DFT results

[PBEsol] BeAcGeH (space group P3m1), neutral Ge-on-Be antisite, 36-atom cell: theoretical E_gap (HOMO-LUMO) = 0.000 eV
[PBEsol] AuGa5Te8 (gold gallium telluride) (space group P-42m, No. 111), neutral Ga-on-Te antisite (next to 1 Au and 2 Ga), 28-atom cell: theoretical E_gap (HOMO-LUMO) = 0.000 eV
[HSE06] ZrPtSi (zirconium platinum silicide) (space group Pnma, No. 62), As replacing Si, 1 in 8: theoretical E_gap (HOMO-LUMO) = 0.000 eV
[evGW@r²SCAN] Sr-åkermanite (Sr2MgSi2O7) (space group P-421m, No. 113), Au replacing Mg, 1 in 4: theoretical E_gap (HOMO-LUMO) = 3.697 eV
[HISS] InS (indium sulfide) (space group Pnnm, No. 58), Ti replacing In, 25% Ti: theoretical E_gap (HOMO-LUMO) = 1.159 eV, total spin magnetic moment of the cell = 1 μ_B, largest on-site spin moment = 0.938 μ_B
[PBEsol] Na2ZrGe2O7 (space group P-1, No. 2), N replacing O (site 4 of 7), 1 in 14: theoretical E_gap (HOMO-LUMO) = 0.774 eV
[rev-vdW-DF2] In3Ga2Al3As8 (indium gallium aluminum arsenide) (space group Cm, No. 8), Ge replacing Al (site 1 of 3), 1 in 9: theoretical E_gap (HOMO-LUMO) = 0.000 eV
[PBEsol] ordered Ta0.25Nb0.75P (space group Cm, No. 8), neutral vacancy on the Nb sublattice (site 1 of 3), 24-atom cell: theoretical E_gap (HOMO-LUMO) = 0.000 eV
[PBEsol] In5Ga3P4As4 (space group R3m, No. 160), neutral vacancy on the P sublattice (site 2 of 4), 48-atom cell: theoretical E_gap (HOMO-LUMO) = 0.000 eV
[HSE06] Ga3AlP3Sb (space group R3m, No. 160), neutral vacancy on the P sublattice (next to 4 Ga), 32-atom cell: theoretical E_gap (HOMO-LUMO) = 0.000 eV
[LDA] Cd2OS (space group P3m1, No. 156), N replacing O, 11.1% N: theoretical E_gap (HOMO-LUMO) = 0.000 eV
[HISS] MnS2 (manganese sulfide), neutral vacancy on the Mn sublattice in a sheet, 36-atom cell: theoretical E_gap (HOMO-LUMO) = 0.000 eV, total spin magnetic moment of the cell = 29 μ_B, largest on-site spin moment = 3.627 μ_B